Simulation summary

Calculations on Ba2CuZnGa2 (space group P-6m2, hexagonal) with optB88-vdW yield a near-Fermi-level density of states (DOS, window half-width ≈ 0.2 eV) of 1.101 states/eV per atom.
Calculations on NaLa2TaO6 (space group P21/c) with HISS yield a computed energy band gap of 6.48 eV.
With LDA, we obtain for LaLu2Cu (space group P4mm) (remark: without LO-TO splitting) a maximum zone-center phonon frequency (no LO-TO splitting) of 133 1/cm.
Calculations on YAuCu (space group I4mm, tetragonal) with GGA-PBEsol yield an elastic modulus C13 of 92.29 GPa, an elastic modulus C33 of 175.1 GPa, an elastic modulus C44 of 22.81 GPa, a free-carrier plasma energy averaged over all directions of 4.788 eV, an unscreened plasma energy in the basal plane of 4.936 eV and a Drude plasma frequency for light polarized along c of 4.476 eV.
With GGA-PBEsol, we obtain for Y2MnFe3Al4C2 (space group Fmmm, orthorhombic) (remark: without LO-TO splitting) a maximum zone-center phonon frequency (no LO-TO splitting) of 728 1/cm.
With r²SCAN, we obtain for ZrGeSb (space group P4/nmm, tetragonal) a near-Fermi-level density of states (DOS, window half-width ≈ 0.4 eV) of 0.326 states/eV per atom and a highest zone-center phonon frequency of the computed cell of 211.3 1/cm.
With HSE, we obtain for Rh2CuSi2 (space group P4/mbm, tetragonal) a near-Fermi-level density of states (DOS, window half-width ≈ 0.2 eV) of 0.162 states/eV per atom.
With r²SCAN, we obtain for Pt2CuAu (space group I4/mmm) a ρ(300 K) of 10.0 μΩ·cm.
With r²SCAN, we obtain for SrVNO2 (space group P4mm, tetragonal) (on the lattice of SrNbNO2) a highest zone-center phonon frequency of the computed cell of 1033 1/cm.
Calculations on H2GaCl5 (space group P1) with PET-OMAD-S+D3(BJ) (machine-learned potential) yield an E_form of -0.90 eV per atom.
Calculations on BaAu2O4 (space group I41/a, tetragonal) with r2SCAN+D3(BJ)-ATM (remark: without LO-TO splitting) yield a maximum zone-center phonon frequency (no LO-TO splitting) of 628 1/cm.
With vdW-DF2, we obtain for RbK2Nb3O9 (space group P3m1, trigonal) a cell volume per atom of 14.3 Å³ per atom.